formula; space group; system; functional; remark; largest atomic spin magnetic moment [Bohr magnetons]
BaV2CoO8 (11-20) surface; P-3; 7.7 Å slab; HISS; -; 1.758
V2CdBr6; C2/m; -; HSE12; not the ground state; 2.741
CeTeCl (001) surface; P4/nmm; 8.1 Å slab; HISS; -; 0.990
KIrF6; R-3m; -; HSE06; -; 1.124